ordered Ga0.5In0.5P (space group P-4m2) by PET-OMAD-S (machine-learned potential) => average lattice thermal conductivity at 300 K 31.85 W/m·K, lattice contribution to the thermal conductivity normal to the c axis at 300 K 35.16 W/m·K, lattice contribution to the c-axis thermal conductivity at 300 K 25.22 W/m·K, average κ_L at 300 K (isotopically pure) 32.71 W/m·K
AlN (aluminum nitride), (0001) biaxial strain, ε = -1.2% by PET-OMAD-S (machine-learned potential) => average lattice thermal conductivity at 300 K 314.4 W/m·K, lattice contribution to the thermal conductivity normal to the c axis at 300 K 327.4 W/m·K, lattice contribution to the c-axis thermal conductivity at 300 K 288.5 W/m·K, average κ_L at 300 K (isotopically pure) 314.9 W/m·K [experimental value: unstrained AlN (P63mc): thermal conductivity = 285 W/(m K) (300 K), thermal conductivity = 180 W/(m K) (substrate ceramic)]
alpha-lithia by DFT-PBEsol (remark: doubtful) => average lattice thermal conductivity at 300 K 19.54 W/m·K, average κ_L at 300 K (isotopically pure) 20.14 W/m·K
Al2AsP (space group P-4m2), 4 + 4 superlattice by PET-OMAD-S (machine-learned potential) => average lattice thermal conductivity at 300 K 33.55 W/m·K, lattice contribution to the thermal conductivity normal to the c axis at 300 K 38.89 W/m·K, lattice contribution to the c-axis thermal conductivity at 300 K 22.89 W/m·K, average κ_L at 300 K (isotopically pure) 33.55 W/m·K
rock salt calcium telluride (space group Fm-3m), under 2 GPa pressure by DFT-PBEsol => average lattice thermal conductivity at 300 K 15.21 W/m·K, average κ_L at 300 K (isotopically pure) 16.11 W/m·K
zinc blende aluminium phosphide (space group F-43m) by PET-OMAD-S (machine-learned potential) => average lattice thermal conductivity at 300 K 88.32 W/m·K, average κ_L at 300 K (isotopically pure) 88.32 W/m·K [experimental value: thermal conductivity = 92 W/(m K) (sphalerite, 300 K)]
ordered Mg0.5Cd0.5S (space group P-4m2) by PET-MAD-S 1.6 (machine-learned potential) => average lattice thermal conductivity at 300 K 11.83 W/m·K, lattice contribution to the thermal conductivity normal to the c axis at 300 K 13.12 W/m·K, lattice contribution to the c-axis thermal conductivity at 300 K 9.253 W/m·K, average κ_L at 300 K (isotopically pure) 12.27 W/m·K
BaMg2Sb2 (space group P-3m1) by PET-MAD-S 1.6 (machine-learned potential) => average lattice thermal conductivity at 300 K 5.775 W/m·K, lattice contribution to the thermal conductivity normal to the c axis at 300 K 5.814 W/m·K, lattice contribution to the c-axis thermal conductivity at 300 K 5.699 W/m·K, average κ_L at 300 K (isotopically pure) 5.864 W/m·K